PET-MAD, on structures that it relaxed and DFT didn't run on orthorhombic Co3WN4 (Pmn21), (210) facet (remark: on (210), N next to Co, H to N) finished: activation energy for NH3* dissociation (ML potential energies and geometries) = 1.05 eV, transition-state energy ETS for dissociative adsorption of NH3 (ML force field for both relaxation and energies) = -0.21 eV, MLIP energy of adjacent coadsorbed NH3 fragments (MLIP-relaxed structures) = -0.54 eV
PET-MAD, on structures that it relaxed and DFT didn't run on CoSc5S4 (I4/m), (001) surface (remark: on (001), N next to Co and Sc, H to Co) finished: activation energy for NH3* dissociation (ML potential energies and geometries) = 0.46 eV, transition-state energy ETS for dissociative adsorption of NH3 (ML force field for both relaxation and energies) = -0.45 eV
PET-MAD, on structures that it relaxed and DFT didn't run on HfTiBC (Cmcm), (010) surface (remark: on the Ti side of (010), N next to Ti, H to B and Ti) finished: activation energy for NH3* dissociation (ML potential energies and geometries) = 0.70 eV, transition-state energy ETS for dissociative adsorption of NH3 (ML force field for both relaxation and energies) = -0.44 eV, MLIP energy of adjacent coadsorbed NH3 fragments (MLIP-relaxed structures) = -2.17 eV